* gas-phase ion-pair formation e⁻ + AlH(OSiMe3) → AlH⁺ + OSiMe3⁻ + e⁻: B2GP-PLYP-D3(BJ)//ωB97X-D3(BJ) (remark: not checked against measurements) thermochemical threshold energy at 0 K 9.56 eV
* dissociative ionization of gaseous Si(SiCl$_{3}$)Cl by electron impact to give rearranged Si(SiCl$_{3}$)⁺, neutral Cl and 2 outgoing electrons: CCSD(T)//ωB97X-D3(BJ) (remark: not checked against measurements) thermochemical threshold energy at 0 K 11.61 eV
* reaction SiH$_{3}$Br(g) + e⁻ → SiH$_{2}$Br⁺(g) + H(g) + 2e⁻: r2SCAN-D4//ωB97X-D3(BJ) (remark: not checked against measurements) thermochemical threshold energy at 0 K 11.60 eV
* the gas-phase dissociative ionization e⁻ + Ni(CO)2(N2) → Ni(CO)2⁺ + N2 + 2 e⁻: ωB97M-V//ωB97X-D3(BJ) (remark: not checked against measurements; far from the other functionals; the double hybrid and the other functionals disagree) thermochemical threshold energy at 0 K 7.73 eV
* the gas-phase dissociative ionization e⁻ + Ge(CH2Ph)Cl3 → Ge(CH2Ph)Cl2⁺ + Cl + 2 e⁻: ωB97M-V//ωB97X-D3(BJ) (remark: not checked against measurements) thermochemical threshold energy at 0 K 11.29 eV
* gas-phase dissociative ionization e⁻ + AuMe2(PMe3) → AuMe2 + PMe3⁺ + 2 e⁻: PBE0-D3(BJ)//ωB97X-D3(BJ) (remark: not checked against measurements) thermochemical threshold energy at 0 K 8.76 eV
* gas-phase dissociative ionization e⁻ + Zr(NEtMe)4 → Zr(NEtMe)3 + NEtMe⁺ (rearranged) + 2 e⁻: r2SCAN-D4//ωB97X-D3(BJ) (remark: not checked against measurements) thermochemical threshold energy at 0 K 8.90 eV
* the gas-phase dissociative ionization e⁻ + BBrI2 → BI2⁺ + Br + 2 e⁻: r2SCAN-D4//ωB97X-D3(BJ) (remark: not checked against measurements) thermochemical threshold energy at 0 K 10.96 eV